Computed values

formula; system; theory; remark; result
an isolated pair of neutral Na and Al atoms; lowest electronic state found, relative to the separate atoms; scalar-relativistic MP2; not checked against measurements; "two-body interaction energy at 0.35 Å separation 963.2 eV; two-body interaction energy at 0.4 Å separation 690.4 eV; two-body interaction energy at 0.45 Å separation 514.4 eV; two-body interaction energy at 0.5 Å separation 398.2 eV; two-body interaction energy at 0.6 Å separation 262.4 eV; two-body interaction energy at 0.7 Å separation 157.9 eV"
pair of neutral Sb and Au atoms in vacuum; lowest electronic state found, relative to the separate atoms; scalar-relativistic PBE0; not checked against measurements; "two-body interaction energy at 0.9 Å separation 520.6 eV; two-body interaction energy at 1 Å separation 330.8 eV; two-body interaction energy at 1.1 Å separation 213.8 eV; two-body interaction energy at 1.2 Å separation 138.9 eV; two-body interaction energy at 1.3 Å separation 89.23 eV; two-body interaction energy at 1.4 Å separation 56.65 eV"
pair of neutral Kr and Te atoms in vacuum; lowest electronic state found, relative to the separate atoms; scalar-relativistic Hartree-Fock; not checked against measurements; "two-body interaction energy at 0.3 Å separation 10993.6 eV; two-body interaction energy at 0.35 Å separation 7524.7 eV; two-body interaction energy at 0.4 Å separation 5242.2 eV; two-body interaction energy at 0.45 Å separation 3713.4 eV; two-body interaction energy at 0.5 Å separation 2721.2 eV; two-body interaction energy at 0.6 Å separation 1574.0 eV"
pair of neutral Br and La atoms in vacuum; lowest electronic state found, relative to the separate atoms; scalar-relativistic CCSD(T); not checked against measurements; "two-body interaction energy at 0.4 Å separation 5305.7 eV; two-body interaction energy at 0.45 Å separation 3760.4 eV; two-body interaction energy at 0.5 Å separation 2763.5 eV; two-body interaction energy at 0.7 Å separation 954.5 eV; two-body interaction energy at 0.8 Å separation 576.7 eV; two-body interaction energy at 0.9 Å separation 366.7 eV"
an isolated pair of neutral Cu atoms; lowest electronic state found, relative to the separate atoms; scalar-relativistic Hartree-Fock; not checked against measurements; "two-body interaction energy at 0.6 Å separation 682.7 eV; two-body interaction energy at 0.7 Å separation 405.4 eV; two-body interaction energy at 0.8 Å separation 243.8 eV; two-body interaction energy at 0.9 Å separation 146.4 eV; two-body interaction energy at 1 Å separation 89.37 eV; two-body interaction energy at 1.1 Å separation 56.30 eV"
system of two uncharged Ti atoms in free space; lowest electronic state found, relative to the separate atoms; scalar-relativistic r2SCAN; not checked against measurements; "two-body interaction energy at 0.2 Å separation 9222.2 eV; two-body interaction energy at 0.25 Å separation 5770.0 eV; two-body interaction energy at 0.3 Å separation 3763.8 eV; two-body interaction energy at 0.35 Å separation 2530.2 eV; two-body interaction energy at 0.4 Å separation 1758.0 eV; two-body interaction energy at 0.45 Å separation 1265.9 eV"
an isolated pair of neutral Rh and Hg atoms; lowest electronic state found, relative to the separate atoms; scalar-relativistic LDA; not checked against measurements; "two-body interaction energy at 1.5 Å separation 30.91 eV; two-body interaction energy at 1.6 Å separation 19.32 eV; two-body interaction energy at 1.8 Å separation 6.686 eV; two-body interaction energy at 2 Å separation 1.385 eV; two-body interaction energy at 2.2 Å separation -0.688 eV; two-body interaction energy at 2.4 Å separation -1.345 eV"
an isolated pair of neutral Ar and Ga atoms; lowest electronic state found, relative to the separate atoms; scalar-relativistic Hartree-Fock; not checked against measurements; "two-body interaction energy at 3 Å separation 0.196 eV; two-body interaction energy at 3.25 Å separation 0.097 eV"